Compound & Space group & System & Method & Remark & Magnetic moment per atom [Bohr magnetons per atom] \\
\hline
TiCoGe & P-62m, No. 189 & - & MS1 & - & 0.4 \\
RbSbV2O6 & I-42m, No. 121 & - & LAK & - & 0.2 \\
CoNi5 & P4/mmm, No. 123 & biaxially strained by +0.5% in the (001) plane & AM05 & - & 0.8 \\
Cr2OTeBr2 & Pmmn, No. 59 & at 1 GPa & hybrid DFT (HSE06) & - & 1.1 \\
InMnVF6 & P312 & -3.6% uniaxial strain along [11-20] & DFT (PBEsol) & - & 0.8 \\
Ba2FeTaO6 & P4/mmm & - & TPSS & not the ground state & 0.4 \\
Pb3Ni2O5 & Cmmm, No. 65 & - & DFT (r2SCAN) & - & 0.1 \\
Cs2RhCl4IBr & I4mm & - & vdW-DF-C09 & - & 0.1 \\